Simulation summary

According to r²SCAN+D3(BJ), CO2 in P42/mnm has a bulk modulus B of 9 GPa. Experiment gives CO2 (I, Pa-3) a bulk modulus of 6 GPa (high-pressure phase, zero-pressure value).
At the PET-OMat-S (machine-learned potential) level, IrPtNi₄Al₆ in I4mm shows a bulk modulus B of 172 GPa.